We ran G0W0 from r²SCAN + r²SCAN+rVV10 relaxation energies on a Zr dopant on a Ge site (Zr_{Ge}) in triclinic ordered GeSe0.25S0.75 [P-1, triclinic] (chemically ordered alloy, 2i lattice site, coordination shell of 2 S and 1 Se with mean radius 2.48 Å) (remark: less sure for a partly filled d or f shell; not converged with the cell's size; not checked against measurements) and found that its trap level E_t − E_v (2+/+) is 0.76 eV.

When F on O's site next to Nb on Hf's site in monoclinic HfO2 [P21/c] (in its lowest form at each charge) is calculated with DFT (r2SCAN) (remark: not checked against measurements), the trap level E_t − E_v (+/0) is 3.35 eV, the shift per unit pressure of the (+1/0) defect level measured from the valence band edge, E_T − E_V is 25 meV/GPa and the pressure coefficient of E_C − ε(+1/0) is -19 meV/GPa.

When a N–vacancy defect pair (N_{O}–V_{O}) in sapphire (aluminum oxide) (net spin moment: 0 μB for charge +1, 1 μB for charge 0) is calculated with HISS (remark: this method missed its lab check), the trap level E_t − E_v (+/0) is 4.81 eV and the trap depth E_c − E_t (+/0) is 4.64 eV.

When an Al–C defect pair (Al_{Si}–C_{Si}) in β-silicon nitride (net spin moment: 2 μB for charge +1, 1 μB for charge 0) is calculated with DFT (r2SCAN) (remark: the same atoms are lower as another defect; one charge would lose its carrier to a band; this method missed its lab check), the trap level E_t − E_v (+/0) is -0.31 eV and the trap depth E_c − E_t (+/0) is 5.30 eV.

We ran hybrid DFT (HSE06) on a C–Ga defect pair (C_{As}–Ga_{As}) in ZB gallium arsenide (most favourable atomic arrangement for each defect charge) (remark: the spin is unsure) and found that its trap level E_t − E_v (0/-) is 0.35 eV, its shift per unit pressure of the (0/-1) defect level measured from the valence band edge, E_T − E_V is -9 meV/GPa and its pressure coefficient of E_C − ε(0/-1) is 126 meV/GPa.

We ran hybrid DFT (HSE06) on an As dopant on a Ga site (As_{Ga}) in zinc-blende gallium phosphide (most favourable atomic arrangement for each defect charge) (remark: not checked against measurements) and found that its trap level E_t − E_v (+/0) is 1.15 eV, its shift per unit pressure of the (+1/0) defect level measured from the valence band edge, E_T − E_V is 17 meV/GPa and its pressure coefficient of E_C − ε(+1/0) is -37 meV/GPa.

We ran r²SCAN+rVV10 with HSE06 band edges on Au on Hf's site in 1T-HfS2 [P-3m1] (remark: spin-orbit coupling matters here, and is left out; a charge may not be stable; less sure for a partly filled d or f shell) and found that its trap level E_t − E_v (0/-) is 0.71 eV and its trap depth E_c − E_t (0/-) is 1.15 eV.

When an interstitial Mo atom (Mo_{i}) in orthorhombic ordered Mg0.5Zn0.5O [Pmc2_1, orthorhombic] (chemically ordered alloy) is calculated with DD-RSH-CAM (remark: a lower state may be missing; the guest may have taken a host atom's site; less sure for a partly filled d or f shell; the host's gap may be too wide; this method missed its lab check), the trap level E_t − E_v (4+/3+) is 2.89 eV and the trap depth E_c − E_t (4+/3+) is 2.84 eV.

When Mg on Ti's site next to Y on Ti's site in anatase TiO2 [I41/amd] (in its lowest form at each charge) is calculated with DD-r²SCAN (remark: the pair may not be bound; its two charges lie on unlike sites or axes; not checked against measurements), the trap level E_t − E_v (-/3-) is 1.56 eV, the shift per unit pressure of the (-1/-3) defect level measured from the valence band edge, E_T − E_V is -2 meV/GPa and the pressure coefficient of E_C − ε(-1/-3) is 1 meV/GPa.

When Cl on O's site next to Sc on Zr's site in monoclinic ZrO2 [P21/c] (in its lowest form at each charge) is calculated with DFT (r2SCAN) (remark: one charge would lose its carrier to a band; not checked against measurements), the trap level E_t − E_v (0/-) is 4.18 eV, the shift per unit pressure of the (0/-1) defect level measured from the valence band edge, E_T − E_V is 17 meV/GPa and the pressure coefficient of E_C − ε(0/-1) is -16 meV/GPa.

We ran DD-r²SCAN on a Cl–C defect pair (Cl_{C}–C_{i}) in 4H-silicon carbide (at the h site of C, total magnetic moment 1 μ_B for q = 0 and 0 μ_B for q = -1) (remark: it has rearranged away from the named sites) and found that its trap level E_t − E_v (0/-) is 3.10 eV and its trap depth E_c − E_t (0/-) is 0.40 eV.

We ran r²SCAN+rVV10 with spin–orbit coupling on C on S's site in free-standing monolayer MoS2 (2H) under 4% biaxial tension (remark: such values missed their lab check) and found that its trap level E_t − E_v (0/-) is 1.10 eV, its trap depth E_c − E_t (0/-) is -0.23 eV and its charge-state transition energy E(0/-1) on the absolute vacuum scale is -4.80 eV.

When Mn on Si's site in Si2CN4 [Aea2] is calculated with DD-RSH-CAM (remark: less sure for a partly filled d or f shell; the carriers may be the host's own; a charge may not be stable; this method missed its lab check), the trap level E_t − E_v (2+/+) is 0.78 eV and the trap depth E_c − E_t (2+/+) is 6.68 eV.

We ran DFT (r2SCAN) on Au on Si's site next to S on Si's site in diamond cubic Si [Fd-3m] (net spin 1 μB at charge 0 and 0 μB at charge -1) (remark: this method missed its lab check) and found that its trap level E_t − E_v (0/-) is 0.77 eV and its trap depth E_c − E_t (0/-) is 0.00 eV.

We ran r²SCAN with HSE06 band edges on an interstitial Mn atom (Mn_{i}) in cubic ordered ZnSe0.25S0.75 [P-43m, cubic] (chemically ordered alloy) (remark: a lower state may be missing; less sure for a partly filled d or f shell; the host's gap may be too narrow) and found that its trap level E_t − E_v (2+/+) is 1.96 eV and its trap depth E_c − E_t (2+/+) is 1.07 eV.

When Ir on Mg's site in rutile MgF2 [P42/mnm] is calculated with G0W0 from r²SCAN + r²SCAN relaxation energies (remark: spin-orbit coupling matters here, and is left out; less sure for a partly filled d or f shell; a charge may not be stable; an unsure finite-size correction; the host's gap may be too narrow; not converged with the cell's size; not checked against measurements), the trap level E_t − E_v (2-/3-) is 11.51 eV.